DFT results

a-Zr14.7Ge12.3Hf6.3O66.7 by r2SCAN+rVV10 (remark: a learned potential made the glass; this method failed its lab check; its conductivities tend to be low) -> Allen-Feldman thermal conductivity at 300 K 0.813 W/(m K), thermal diffusivity at 300 K 0.342 mm²/s
amorphous cobalt-tantalum-chromium (77 at.% Co, 15 at.% Ta and 8 at.% Cr) by r2SCAN (remark: a learned potential made the glass; some cells are partly ordered) -> harmonic heat capacity (100 K) 0.187 J/(g K), harmonic heat capacity (150 K) 0.247 J/(g K), harmonic heat capacity (200 K) 0.276 J/(g K), harmonic heat capacity (250 K) 0.292 J/(g K), harmonic heat capacity (300 K) 0.302 J/(g K), harmonic heat capacity (400 K) 0.312 J/(g K)
a-Si33.6Al5O35N26.4 by r2SCAN+rVV10 (remark: a learned potential made the glass; this method failed its lab check; its conductivities tend to be low) -> Allen-Feldman thermal conductivity (600 K) 1.38 W/(m K)
a-Si20.7Al13.8La6.1O36.3N23.2 by r2SCAN+rVV10 (remark: a learned potential made the glass) -> Cahill-Pohl minimum thermal conductivity at 300 K 1.2 W/(m K), Cahill-Pohl minimum thermal conductivity at high temperature 1.5 W/(m K), longitudinal speed of sound 6.89 km/s, transverse speed of sound 3.82 km/s
a-Si25.9Ca11.1O63 by r2SCAN+rVV10 (remark: a learned potential made the glass) -> electronic dielectric constant 2.45, static dielectric constant 6.69
a-SiB:H (73 at.% Si, 11 at.% B and 16 at.% H, density 2.262 g/cm³) by r2SCAN+rVV10 (remark: a learned potential made the glass) -> Cahill-Pohl minimum thermal conductivity at 300 K 1.2 W/(m K), Cahill-Pohl minimum thermal conductivity at high temperature 1.4 W/(m K), longitudinal speed of sound 7.66 km/s, transverse speed of sound 4.35 km/s
amorphous arsenic-selenium-sulfur (45 at.% As, 21 at.% Se and 34 at.% S) by r2SCAN+rVV10 (remark: a learned potential made the glass) -> density 3.664 g/cm³, Young's modulus 14.880 GPa, mean coordination 2.440, mean bond length 2.353 Å, formation energy -0.049 eV/atom
amorphous tungsten-titanium-nitrogen (38 at.% W, 25 at.% Ti and 37 at.% N) by r2SCAN (remark: a learned potential made the glass) -> density 11.467 g/cm³, mean coordination 9.530, mean bond length 2.591 Å, formation energy -0.591 eV/atom